DFT results

YInI6 [C2]; r²SCAN shifted to the HSE06 gap + spin-orbit coupling; static refractive index n(0): 2.21; electronic part of the relative permittivity (ε_el): 4.88; refractive index at 589 nm: 2.44; long-wavelength Δn: 0.059; birefringence at a wavelength of 589 nm: 0.136; direct-transition absorption onset at α = 1 × 10⁴ cm⁻¹: 2.28 eV
BaAu2InSn [P4/nmm]; DFT-r2SCAN; ΔH_f: -0.63 eV atom⁻¹
Na2PbNpF8 [Pmmm]; r²SCAN+U; μ_0M: 0.20 T
WRh6Sb [P4/mmm]; DFT-r2SCAN; plasma energy ħω_p: 3.57 eV; r.m.s. Fermi speed: 4.01 ×10⁵ m/s; ρ_0 × λ: 16.4 ×10⁻¹⁶ Ω m²; min. plasma freq.: 3.09 eV; largest intraband plasma frequency: 3.79 eV; ρ × λ (best axis): 15.0 ×10⁻¹⁶ Ω m²
TbCoSi [Pnma]; DFT-r2SCAN; largest local spin moment inside an atomic sphere, neglecting 4f moments: 1.04 μB; average spin splitting in the highest 1 eV of occupied states: 0.047 eV; mean spin splitting ⟨ΔE_s⟩ of the empty bands (lowest 1 eV): 0.081 eV; largest transport spin polarization: 15 %; energy of the most stable non-altermagnetic spin configuration with respect to the most stable altermagnetic one: 6.8 meV per magnetic atom
RbAuSe3 [C2/c]; r²SCAN+rVV10; principal component of the electric field gradient at the rubidium site: 2.25 ×10²¹ V/m²; η_Q(Rb): 0.77; size of the Rb NMR quadrupolar coupling C_Q: 7.27 MHz; position of the highest-frequency peak in the rubidium NQR spectrum: 3.98 MHz
Er2Al3Si2 [C2/m]; DFT-r2SCAN; elastic constant C46: 1.4 GPa
Ag4Au4Te [I4/mmm]; DFT-r2SCAN; absorptive part of the interband relative permittivity at 0.5 eV: 35; absorptive part of the interband relative permittivity at 0.75 eV: 45; absorptive part of the interband relative permittivity at 1 eV: 43; absorptive part of the interband relative permittivity at 1.25 eV: 40; absorptive part of the interband relative permittivity at 1.5 eV: 28; absorptive part of the interband relative permittivity at 2 eV: 16
Rb2PbMnCl6 [Fm-3m]; r²SCAN+U+rVV10; splitting between the top valence band and the next same-spin band: 0.35 eV
LaAu3In [Cmcm]; DFT-r2SCAN; K_0: 83 GPa
Ba2Nb3WO12 [R-3m]; r²SCAN+U shifted to the HSE06 gap; static refractive index n(0): 2.26; electronic part of the relative permittivity (ε_el): 5.11; refractive index at 589 nm: 2.39; long-wavelength Δn: 0.029; birefringence at a wavelength of 589 nm: 0.077; direct-transition absorption onset at α = 1 × 10⁴ cm⁻¹: 1.59 eV
Sc4OsCd3 [P4/mmm]; DFT-r2SCAN; average Bader charge of Sc: 1.46 e; average Bader charge of Os: -2.10 e; average Bader charge of Cd: -1.25 e